Calculated properties

Q: What does r²SCAN+rVV10 give for AlSiSe in R$\bar{3}$m?
A: The bulk modulus B is 40 GPa.

Q: What does DFT-r2SCAN give for the 119Sn Mössbauer spectrum of La2Au4InSn3 in P-4m2?
A: The average isomer shift relative to CaSnO$_{3}$ or SnO$_{2}$ is 1.77 mm/s.